Simulation summary

Zr3Pd2Al [P4/mmm] was studied in r²SCAN, where its formation energy per atom equals -0.55 eV atom⁻¹.